First-principles data

At the r2SCAN+rVV10 level, a surface Ir atom (bonded to 9 Ir, and to C of the adsorbate; 0.1 Å above the adsorbate-free surface's top heavy atom) beside reacted Ru(EtCp)2 (split into C14H17Ru (on Ir) and H (on Ir)) on clean Ir(111) (0.98 nm⁻² coverage) (remark: other products may be lower) shows a smallest bonded Ir–Ir distance of 2.67 Å, a longest Ir–Ir bond of 2.80 Å and a r(Ir_surf–C_ads) of 2.06 Å.